Calculated properties

Formula & Symmetry & Theory & Result & experimental value \\
\hline
monoclinic HfLiNaO$_3$ & C2/c, No. 15 & r²SCAN & density ρ 6.36 g/cm³; formation energy with respect to competing phases 22 meV/atom; cohesion energy 5.83 eV/atom & - \\
tetragonal InBaGeF & P4/nmm, No. 129 & HSE06 & density ρ 5.85 g/cm³; formation energy with respect to competing phases 28 meV/atom & - \\
CaAs3 & P-1 & r²SCAN & density ρ 4.69 g/cm³; formation energy with respect to competing phases -27 meV/atom; cohesion energy 3.35 eV/atom; density of states at the Fermi level 0.02 per eV per atom & density 4.78 g/cm³ (CaP3 type, X-ray density, X-ray diffraction) \\
triclinic ZrHf$_3$O & P$\bar{1}$, No. 2 & r²SCAN & density ρ 11.56 g/cm³; formation energy with respect to competing phases 21 meV/atom; cohesion energy 6.70 eV/atom; density of states at the Fermi level 0.41 per eV per atom & - \\
Zr2V3Fe & R-3m & r²SCAN & density ρ 6.71 g/cm³; formation energy with respect to competing phases 3 meV/atom; cohesion energy 5.06 eV/atom; density of states at the Fermi level 0.80 per eV per atom & - \\
monoclinic Co$_3$CsO$_6$ & C2/m, No. 12 & r²SCAN & density ρ 4.70 g/cm³; formation energy with respect to competing phases -15 meV/atom; cohesion energy 4.57 eV/atom & - \\
rhombohedral TbKS$_2$ & R$\bar{3}$m, No. 166 & r²SCAN & density ρ 4.17 g/cm³; formation energy with respect to competing phases -207 meV/atom & - \\
hexagonal Nb$_3$Ba$_4$O$_{12}$ & P6$_3$mc, No. 186 & r²SCAN & density ρ 5.99 g/cm³; formation energy with respect to competing phases 84 meV/atom; cohesion energy 6.28 eV/atom; density of states at the Fermi level 0.34 per eV per atom & - \\
Hf4ZnN2 & Cmcm & r²SCAN & density ρ 12.92 g/cm³; formation energy with respect to competing phases 9 meV/atom; cohesion energy 6.51 eV/atom; density of states at the Fermi level 0.26 per eV per atom & - \\
Sr2Ti3O8 & Pmmn & r²SCAN & density ρ 4.79 g/cm³; formation energy with respect to competing phases 25 meV/atom; cohesion energy 6.50 eV/atom & - \\
monoclinic GaCdCuS$_3$ & Cc, No. 9 & r2SCAN+rVV10 & density ρ 4.64 g/cm³; formation energy with respect to competing phases 22 meV/atom; cohesion energy 3.67 eV/atom & - \\
L12 Pd$_3$La & Pm$\bar{3}$m, No. 221 & r²SCAN & density ρ 10.26 g/cm³; formation energy with respect to competing phases -59 meV/atom; cohesion energy 4.88 eV/atom; density of states at the Fermi level 0.23 per eV per atom & - \\
monoclinic VMnSbO$_6$ & P2$_1$/c, No. 14 & r2SCAN+U & density ρ 5.38 g/cm³; formation energy with respect to competing phases 44 meV/atom & - \\
rhombohedral Y$_2$SiTe & R$\bar{3}$m, No. 166 & r²SCAN & density ρ 5.02 g/cm³; formation energy with respect to competing phases 11 meV/atom; cohesion energy 5.09 eV/atom; density of states at the Fermi level 0.11 per eV per atom & - \\
monoclinic InMgAgS$_3$ & Cm, No. 8 & r2SCAN+rVV10 & density ρ 4.02 g/cm³; formation energy with respect to competing phases 34 meV/atom; cohesion energy 3.71 eV/atom & - \\
tetragonal Tl$_2$Pd & I4/mcm, No. 140 & r²SCAN & density ρ 12.65 g/cm³; formation energy with respect to competing phases 5 meV/atom; cohesion energy 2.92 eV/atom; density of states at the Fermi level 0.40 per eV per atom & - \\
cubic CoFeTiSi & F$\bar{4}$3m, No. 216 & r²SCAN & density ρ 6.83 g/cm³; formation energy with respect to competing phases 37 meV/atom; cohesion energy 5.25 eV/atom; density of states at the Fermi level 0.26 per eV per atom & - \\
cubic Ru$_2$TaMg & Fm$\bar{3}$m, No. 225 & r²SCAN & density ρ 11.26 g/cm³; formation energy with respect to competing phases 10 meV/atom; cohesion energy 5.94 eV/atom; density of states at the Fermi level 0.70 per eV per atom & - \\
Dy$_{3}$CuSiS$_{7}$ & #173 & r2SCAN+rVV10 & density ρ 5.64 g/cm³; formation energy with respect to competing phases -44 meV/atom & density 5.591 g/cm³ (hexagonal, calculated from X-ray cell) \\
monoclinic NbZrO$_4$ & C2/m, No. 12 & r2SCAN+rVV10 & density ρ 4.93 g/cm³; formation energy with respect to competing phases 134 meV/atom; cohesion energy 7.21 eV/atom & - \\
MgCdS2 & P-4m2 & r2SCAN+rVV10 & density ρ 3.52 g/cm³; formation energy with respect to competing phases 31 meV/atom; cohesion energy 3.54 eV/atom & - \\
hexagonal Cu$_2$Sr & P6/mmm, No. 191 & optB86b-vdW & density ρ 5.46 g/cm³; formation energy with respect to competing phases -2 meV/atom; density of states at the Fermi level 0.37 per eV per atom & - \\
monoclinic Ta$_3$O$_6$N & Cm, No. 8 & r2SCAN+rVV10 & density ρ 7.93 g/cm³; formation energy with respect to competing phases 34 meV/atom; cohesion energy 7.52 eV/atom & - \\
orthorhombic Zr$_2$HfN & Cmc2$_1$, No. 36 & r²SCAN & density ρ 8.70 g/cm³; formation energy with respect to competing phases 16 meV/atom; cohesion energy 6.68 eV/atom; density of states at the Fermi level 0.60 per eV per atom & - \\